Computed values

a Si dangling bond (backed by two Si and one O) with added H near the interface of Hf0.5Zr0.5O2/SiO2 on Si(001), 0.5 Å into the Si from interface 4, the lower (001) face of Si against SiO2; r2SCAN (remark: one site in one model; a lower structure may be missing; the same calculation in HSE06 missed its lab check); binding energy (positive if bound) relative to interstitial H 6.5 Å into the Si (Fermi level at the VBM of Si): 2.34 eV; binding energy (positive if bound) relative to interstitial H 6.5 Å into the Si (Fermi level at mid-gap of Si): 2.72 eV; binding energy (positive if bound) relative to interstitial H 6.5 Å into the Si (Fermi level at the CBM of Si): 2.66 eV